{"compound": "Lu3 Nb1 O7", "space_group": "No. 63", "system": "fixed La3NbO7 cell", "method": "PBEsol", "reciprocal of the direction-averaged inverse hole effective mass [mₑ]": 1.812}